SrAgSCl (P4/nmm), +2.4% [001] uniaxial strain
functional: DFT-r2SCAN
avg. transverse strain εT: -0.728 %

InGaTe (P3m1), +1% uniaxial strain along [0001]
functional: DFT-r2SCAN
avg. transverse strain εT: -0.428 %

LiLuC2O6 (R-3), +1.6% uniaxial strain along [0001]
functional: DFT-r2SCAN
avg. transverse strain εT: -0.235 %

Ti2PtNiGe2 (R3m), -2% [0001] uniaxial strain
functional: DFT-r2SCAN
avg. transverse strain εT: 0.549 %

CdGa4P4Se (R3m), -1% [0001] uniaxial strain
functional: DFT-r2SCAN
avg. transverse strain εT: 0.215 %

barium silicide (BaSi2) (P6/mmm), -1% [11-20] uniaxial strain
functional: DFT-r2SCAN
avg. transverse strain εT: 0.435 %

SrPtCuZn (R3m), +1.6% [1-100] uniaxial strain
functional: DFT-r2SCAN
avg. transverse strain εT: -0.478 %

Pt5GaP (P4/mmm), -4.5% [110] uniaxial strain
functional: DFT-r2SCAN
avg. transverse strain εT: 1.327 %

Si3Ge2Sn (I-4m2), -3.6% [001] uniaxial strain
functional: DFT-r2SCAN
avg. transverse strain εT: 1.070 %

K2AgIrCl6 (P-3m1), +0.5% [1-100] uniaxial strain
functional: DFT-HSE06
avg. transverse strain εT: -0.162 %

Sr2CN2F2 (P-3m1), -0.5% [1-100] uniaxial strain
functional: DFT-HSE06
avg. transverse strain εT: 0.143 %

ordered W0.25Mo0.75Se2 (P-6m2), -1.5% [11-20] uniaxial strain
functional: r²SCAN+D3(BJ)
avg. transverse strain εT: 0.288 %

diplatinum silicide (Pt2Si) (I4/mmm), +2% [001] uniaxial strain
functional: DFT-r2SCAN
avg. transverse strain εT: -0.576 %

CdSnAsSb (R3m), +1.5% [0001] uniaxial strain
functional: DFT-r2SCAN
avg. transverse strain εT: -0.250 %

chalcopyrite silver aluminum ditelluride, +1.6% [110] uniaxial strain
functional: DFT-r2SCAN
avg. transverse strain εT: -0.542 %

L10 MnPd (P4/mmm), -2.25% [110] uniaxial strain
functional: DFT-r2SCAN
avg. transverse strain εT: 0.694 %

ordered AlP0.25As0.5Sb0.25 (R3m), +3% [0001] uniaxial strain
functional: DFT-r2SCAN
avg. transverse strain εT: -0.558 %

In4NPAs2 (R3m), -2% uniaxial strain along [1-100]
functional: DFT-r2SCAN
avg. transverse strain εT: 0.629 %

hexagonal GST147, -0.75% [11-20] uniaxial strain
functional: r²SCAN+rVV10
avg. transverse strain εT: 0.246 %

ScGaAlN3 (P3m1), +0.5% [1-100] uniaxial strain
functional: DFT-r2SCAN
avg. transverse strain εT: -0.111 %

ordered Mg0.5Hg0.5O (R-3m), -1% [1-100] uniaxial strain
functional: DFT-HSE06
avg. transverse strain εT: 0.194 %

β-tellurium(VI) oxide, +1.6% [0001] uniaxial strain
functional: DFT-r2SCAN
avg. transverse strain εT: -0.705 %

laitakarite (Bi4Se3), -4.5% [1-100] uniaxial strain
functional: r²SCAN+D3(BJ)
avg. transverse strain εT: 1.911 %

Ba2CuAu (P6_3/mmc), -1.5% [1-100] uniaxial strain
functional: DFT-r2SCAN
avg. transverse strain εT: 0.446 %